First-principles data

1. a 2-atom Co cluster on bare GaN(10-10), lowest flat-lying form: r²SCAN+rVV10 minimum Co-Co interatomic distance in the cluster 2.11 angstrom, d$_{min}$ to surface N 1.92 angstrom, overall charge state of the cluster from Bader charge analysis 0.52 e, net Hirshfeld spin moment of the cluster 4.2 μ_B, cluster–substrate binding energy excluding the relaxation of the detached cluster (positive = bound) 4.47 eV